Simulation summary

Calculations on N₂H₄ on the DMBD-covered Ru(0001) surface (1.3 DMBD nm⁻²) (1.59 nm² cell, dmbd: 2,3-dimethylbutadiene) with optB88-vdW//rev-vdW-DF2 (remark: the same calculation in rev-vdW-DF2 missed its lab check on clean surfaces; the clean surface's cell may differ in width) yield a ΔΔE_ads vs. clean surface (positive = weaker binding) of 0.25 eV.